Ag3/H-Si(111), with one H on every top Si atom, no reaction with the surface / r2SCAN+rVV10 (remark: this method missed its lab check; the flat form isn't level) / energy of the heaped or upright form less the flat-lying form -0.39 eV
4-atom Pd cluster on the bare m-HfO2(-111) surface, no reaction with the surface / PBEsol (remark: the same calculation in r2SCAN+rVV10 missed its lab check) / energy of the heaped or upright form less the flat-lying form -0.44 eV
RuAl(110)-supported Rh_6 cluster (bare support), no reaction with the surface / r2SCAN+rVV10 (remark: this method missed its lab check; a larger cell may hold a lower, longer shape; the slab's magnetism may be an artefact) / energy of the heaped or upright form less the flat-lying form 1.23 eV
adsorbed molybdenum cluster of 5 atoms on the clean Ta-terminated θ-TaN(0001) surface, no reaction with the surface / RPBE (remark: the same calculation in r2SCAN+rVV10 missed its lab check) / energy of the heaped or upright form less the flat-lying form 1.17 eV
a 5-atom Cu cluster on Mo(110), with half a layer of O in threefold hollows (2×1), unreacted with the surface / PBEsol (remark: the same calculation in r2SCAN+rVV10 missed its lab check; a larger cell may hold a lower, longer shape) / energy of the heaped or upright form less the flat-lying form 0.32 eV
graphene with an adsorbed Bi_5 cluster, no reaction with the surface / PBEsol (remark: the same calculation in r2SCAN+rVV10 missed its lab check) / energy of the heaped or upright form less the flat-lying form -1.11 eV
Au5/Ir(111), no reaction with the surface / RPBE (remark: the same calculation in r2SCAN+rVV10 missed its lab check) / energy of the heaped or upright form less the flat-lying form 0.08 eV
Pd_5/TiN(111)-Ti (clean surface, Ti-terminated), no reaction with the surface / r2SCAN+rVV10 (remark: this method missed its lab check; a larger cell may hold a lower, longer shape; the program warned about an electronic state; the slab's magnetism may be an artefact) / energy of the heaped or upright form less the flat-lying form 2.56 eV
GaN(10-10)-supported W_4 cluster (bare support), no reaction with the surface / PBEsol (remark: the same calculation in r2SCAN+rVV10 missed its lab check; rests on an intact structure that is metastable against reacting with the surface; the flat form isn't level) / energy of the heaped or upright form less the flat-lying form 0.53 eV
6-atom Al cluster on Ru(0001), with a full layer of H in fcc hollows, no reaction with the surface / RPBE (remark: the same calculation in r2SCAN+rVV10 missed its lab check; a larger cell may hold a lower, longer shape; rests on an intact structure that is metastable against reacting with the surface) / energy of the heaped or upright form less the flat-lying form 0.00 eV
Mo_2 supported on hydroxylated α-Al2O3 (0001) with 15.3 bridging OH/nm², no reaction with the surface / rev-vdW-DF2 (remark: the same calculation in r2SCAN+rVV10 missed its lab check; the flat form isn't level) / energy of the heaped or upright form less the flat-lying form -0.20 eV
a 2-atom W cluster on monolayer WS2, unreacted with the surface / HSE06+D3(BJ)//r2SCAN+rVV10 (remark: the same calculation in r2SCAN+rVV10 missed its lab check; rests on an intact structure that is metastable against reacting with the surface) / energy of the heaped or upright form less the flat-lying form 0.23 eV
Ti_3 on α-cristobalite SiO2(101) with 4.9 F/nm², no reaction with the surface / r2SCAN+rVV10 (remark: this method missed its lab check; rests on an intact structure that is metastable against reacting with the surface; the flat form isn't level) / energy of the heaped or upright form less the flat-lying form 0.01 eV
Nb6/W(110), no reaction with the surface / r2SCAN+rVV10 (remark: this method missed its lab check) / energy of the heaped or upright form less the flat-lying form 1.72 eV
a 5-atom Fe cluster on monolayer WSe2, unreacted with the surface / r2SCAN+rVV10 (remark: this method missed its lab check) / energy of the heaped or upright form less the flat-lying form -1.00 eV
TaC(100)-supported Rh_3 cluster (bare support), no reaction with the surface / r2SCAN+rVV10 (remark: this method missed its lab check) / energy of the heaped or upright form less the flat-lying form 1.97 eV
Mo6/Cu(111), no reaction with the surface / r2SCAN+rVV10 (remark: this method missed its lab check; a larger cell may hold a lower, longer shape; rests on an intact structure that is metastable against reacting with the surface) / energy of the heaped or upright form less the flat-lying form 0.24 eV
RuO2(110)-supported Cu_4 cluster (bare support), no reaction with the surface / PBEsol (remark: the same calculation in r2SCAN+rVV10 missed its lab check; the slab's magnetism may be an artefact) / energy of the heaped or upright form less the flat-lying form 0.85 eV
Cu_4 on single-layer MoTe2, no reaction with the surface / PBEsol (remark: the same calculation in r2SCAN+rVV10 missed its lab check) / energy of the heaped or upright form less the flat-lying form -0.10 eV
a 6-atom Ag cluster on monolayer h-BN, unreacted with the surface / PBEsol (remark: the same calculation in r2SCAN+rVV10 missed its lab check) / energy of the heaped or upright form less the flat-lying form 0.11 eV
a 5-atom Ir cluster on Rh(111), unreacted with the surface / RPBE (remark: the same calculation in r2SCAN+rVV10 missed its lab check) / energy of the heaped or upright form less the flat-lying form 0.45 eV
NiAl(110)-supported Ir_5 cluster (bare support), no reaction with the surface / RPBE (remark: the same calculation in r2SCAN+rVV10 missed its lab check; a larger cell may hold a lower, longer shape; rests on an intact structure that is metastable against reacting with the surface) / energy of the heaped or upright form less the flat-lying form 0.87 eV
Ru6/Co(0001), no reaction with the surface / RPBE (remark: the same calculation in r2SCAN+rVV10 missed its lab check; a larger cell may hold a lower, longer shape; its magnetic state differs between methods) / energy of the heaped or upright form less the flat-lying form 0.94 eV
AlN(10-10)-supported Cu_6 cluster (bare support), no reaction with the surface / r2SCAN+rVV10 (remark: this method missed its lab check; the flat form isn't level) / energy of the heaped or upright form less the flat-lying form 0.20 eV